Computed values

Within ωB97M-V//ωB97X-D3(BJ), gaseous Hf(OtBu)2 (name: bis(tert-butoxo)hafnium) is found to have a weight of Hf-centered 6s orbitals in the vertical-ionization hole orbital of 68 %, a weight of Hf-centered 5d orbitals in the vertical-ionization hole orbital of 25 %, a contribution from outside the free atoms' occupied shells to the orbital emptied by vertical ionisation of 4 % and an rms radius of the hole orbital for vertical ionization of 1.9 Å.
the reaction FeH(CO)(g) + e⁻ → FeH⁺(g) + CO(g) + 2e⁻ was studied in r2SCAN-D4//ωB97X-D3(BJ) (remark: not checked against measurements), where its thermochemical reaction threshold ΔE(0 K) equals 9.65 eV.